Calculated properties

r2SCAN gives CaAg2NpS4 (#119) a calculated energy gap of 0.25 eV.